Simulation summary

Mg<sub>2</sub>Pb<sub>3</sub>S<sub>3</sub>Se<sub>2</sub> [R-3m]; SOGGA; m<sub>h</sub>* (harmonic average over directions): 0.221 m_0
Sc<sub>2</sub>Se<sub>2</sub>Te [Immm]; r²SCAN; m<sub>h</sub>* (harmonic average over directions): 0.256 m_0
B<sub>2</sub>GaNP<sub>2</sub> [P3m1]; r²SCAN; m<sub>h</sub>* (harmonic average over directions): 0.362 m_0; Voigt–Reuss–Hill shear modulus: 140.7 GPa; VRH Young's modulus: 330.7 GPa; elastic stiffness c11: 380.7 GPa; elastic stiffness c12: 68.16 GPa
ordered Lu<sub>2</sub>Te<sub>2.5</sub>S<sub>0.5</sub> [Pm]; vdW-DF2; m<sub>h</sub>* (harmonic average over directions): 0.301 m_0; mixing enthalpy with respect to P21/m Lu<sub>2</sub>Te<sub>3</sub> and P21/m Lu<sub>2</sub>S<sub>3</sub>: 9.885 meV atom⁻¹
magnesium mercury oxide Mg<sub>5</sub>HgO<sub>6</sub> [P2/m]; mTASK; m<sub>h</sub>* (harmonic average over directions): 1.219 m_0
rubidium scandium oxide RbScO<sub>2</sub> [I-42d]; PBEsol; m<sub>h</sub>* (harmonic average over directions): 1.912 m_0; Voigt–Reuss–Hill shear modulus: 18.17 GPa; VRH Young's modulus: 48.53 GPa; elastic stiffness c11: 99.42 GPa; elastic stiffness c12: 33.36 GPa
Mg3CdSSeTe2 [Cm]; PBEsol (remark: doubtful); m<sub>h</sub>* (harmonic average over directions): 0.389 m_0
tetragonal NaBiF4 [P4/mmm]; PBEsol (remark: doubtful); m<sub>h</sub>* (harmonic average over directions): 2.332 m_0
BaAu2SiO3Se [P1]; r2SCAN+D3(BJ)-ATM; m<sub>h</sub>* (harmonic average over directions): 0.651 m_0
CsCu<sub>3</sub>SSe [P3m1]; LDA; m<sub>h</sub>* (harmonic average over directions): 0.517 m_0
S<sub>3</sub>Se<sub>3</sub>Sn<sub>2</sub>Ti [P3m1]; optB88-vdW (remark: doubtful: the gap is so narrow that the bands may be inverted); m<sub>h</sub>* (harmonic average over directions): 0.201 m_0
strontium gold oxide SrAu<sub>2</sub>O<sub>2</sub> [I4<sub>1</sub>/amd]; r²SCAN; m<sub>h</sub>* (harmonic average over directions): 0.360 m_0
SrAg2Se2 [P-3m1]; MS1; m<sub>h</sub>* (harmonic average over directions): 0.283 m_0
barium strontium calcium arsenide BaSrCaAs<sub>2</sub> [Cmc2<sub>1</sub>]; PBEsol; m<sub>h</sub>* (harmonic average over directions): 0.522 m_0; Voigt–Reuss–Hill shear modulus: 17.70 GPa; VRH Young's modulus: 44.92 GPa; isotropic Poisson ratio (VRH): 0.269; polycrystalline longitudinal sound velocity: 3.636 km s⁻¹
strontium gold phosphide Sr<sub>2</sub>AuP [Fm-3m]; r2SCAN+D3(BJ); m<sub>h</sub>* (harmonic average over directions): 0.179 m_0
Ca<sub>2</sub>In<sub>4</sub>O<sub>3</sub>S<sub>5</sub> [Cm]; HSE06; m<sub>h</sub>* (harmonic average over directions): 0.709 m_0